compound, symmetry, functional, ε∞ (r2SCAN)
Ba3WO6, Fm-3m, r²SCAN, 4.19